Computed values

Task: estimate the DFT-r2SCAN result for AlIn₄PAs₄ (space group Imm2).
Answer: softest optical mode frequency at q = 0 (negative if unstable) 46.38 cm-1

Task: estimate the DFT-HSE06 result for ZrGd₃O (space group P-4m2) (uniaxial [001] strain of -3%).
Answer: total magnetic moment per atom 0.00 μ_B/atom